We ran RPBE//r²SCAN+rVV10 on an inhibitor layer of butylphosphonic acid (bound by BuPO3H2 → PC4H10O3* + ½ H2) on clean TiN(100) surface (1.78 nm² cell) (remark: r2SCAN+rVV10 missed its lab check on layers' densities and losses; its electronic state is in doubt) and found that its reaction energy per newly adsorbed molecule as the surface density rises from 3.9 to 4.5 molecules/nm² is -0.33 eV, its reaction energy per newly adsorbed molecule as the surface density rises from 4.5 to 5 molecules/nm² is 0.56 eV, its reaction energy per newly adsorbed molecule as the surface density rises from 5 to 5.6 molecules/nm² is 0.44 eV and its reaction energy per newly adsorbed molecule as the surface density rises from 5.6 to 6.2 molecules/nm² is 10.88 eV. When an ordered monolayer of the thiol C4H10S (R-SH → RS* + ½ H2, R = butyl) on clean W(110) single-crystal surface is calculated with optB88-vdW on rev-vdW-DF2 geometries (remark: not checked against measurements; a small difference, which magnifies errors), the energy change per molecule added on taking the packing density from 3.54 to 4.04 per nm² (negative if energy is released) is -2.5 eV and the energy change per molecule added on taking the packing density from 4.04 to 4.72 per nm² (negative if energy is released) is -2.6 eV. When an inhibitor layer of (diethylamino)trimethylsilane (bound by SiMe3(NEt2) + H* → SiC3H9* + C4H11N) on methyl-terminated amorphous SiO$_{2}$ with residual OH (2.8 Si-CH$_{3}$ and 1.4 OH per nm²), a model of SiOCH (1.45 nm² cell) is calculated with HSE06-D3(BJ)//r²SCAN+rVV10 (remark: r2SCAN+rVV10 missed its lab check on layers' densities and losses; another form might fill its gaps; one patch of a glass that a learned potential made; the slab may have a lower form), the reaction energy per newly adsorbed molecule as the surface density rises from 0 to 0.7 molecules/nm² is -1.13 eV and the reaction energy per newly adsorbed molecule as the surface density rises from 0.7 to 1.4 molecules/nm² is 0.15 eV. We ran HSE06-D3(BJ)//r²SCAN+rVV10 on an inhibitor layer of 2,2,6,6-tetramethyl-3,5-heptanedione (enol) (bound by Hthd + NH2* → C11H19O2* + NH3) on NH$_{2}$/NH-terminated amorphous Si$_{3}$N$_{4}$ (4.3 NH$_{2}$/nm², 4.3 NH/nm²) (1.16 nm² cell) (remark: r2SCAN+rVV10 missed its lab check on layers' densities and losses; one patch of a glass that a learned potential made; the slab has a lower form; this layer may not form) and found that its reaction energy per newly adsorbed molecule as the surface density rises from 0 to 0.9 molecules/nm² is -0.60 eV, its reaction energy per newly adsorbed molecule as the surface density rises from 0.9 to 1.7 molecules/nm² is -0.48 eV and its reaction energy per newly adsorbed molecule as the surface density rises from 1.7 to 2.6 molecules/nm² is 3.66 eV.